Computed values

S on Si's site next to Sn on Si's site in diamond cubic Si [Fd-3m] (net spin 1 μB at charge +1 and 0 μB at charge 0) was studied in DD-r²SCAN, where its (1+/0) thermodynamic transition level above the valence band edge equals 0.92 eV and its donor ionization energy (1+/0) equals 0.23 eV.
bromine atom replacing sulfur in a free-standing 2H-MoS2 monolayer was studied in r²SCAN+rVV10+SOC (remark: such values missed their lab check), where its (1+/0) thermodynamic transition level above the valence band edge equals 1.09 eV, its donor ionization energy (1+/0) equals 0.64 eV, its (+1/0) charge transition level relative to the vacuum level equals -5.04 eV, its acceptor ionization energy (0/1-) equals 1.96 eV, its (0/1-) thermodynamic transition level below the conduction band edge equals -0.23 eV and its (0/-1) charge transition level relative to the vacuum level equals -4.17 eV.
Within r²SCAN+rVV10 on r²SCAN geometries, an extra Ru atom in amorphous SiOCN with 11% H (mean over cells' lowest sites) (remark: not checked against measurements; the glass is a bond-switching model; inside a band) is found to have a (3+/2+) thermodynamic transition level above the valence band edge of -0.78 eV.
P_In defect in a free-standing InSe monolayer was studied in rev-vdW-DF2 (remark: its spin or shape changed in this method; such values missed their lab check), where its (2+/1+) thermodynamic transition level above the valence band edge equals -0.03 eV, its (2+/1+) thermodynamic transition level below the conduction band edge equals 1.49 eV, its (+2/+1) charge transition level relative to the vacuum level equals -6.19 eV, its (1+/0) thermodynamic transition level above the valence band edge equals 0.33 eV, its donor ionization energy (1+/0) equals 1.13 eV and its (+1/0) charge transition level relative to the vacuum level equals -5.83 eV.